Crystal; System; Theory; Remark; Ground-state Bader charge of Ir [e]; q_Bader(Ir) with the core hole (hole charge included) [e]
(111) surface of iridium with 25% of its fcc hollows occupied by oxygen in a 2×2 superstructure; "surface Ir atom (bonded to H and 9 Ir; 1.2 Å below the adsorbate-free surface's top heavy atom) beside intact adsorbed SiH3(NEt2), surface coverage 0.98 nm⁻²"; r2SCAN on r2SCAN+rVV10 geometries; at best metastable, as a reacted form is lower; -0.04; -0.20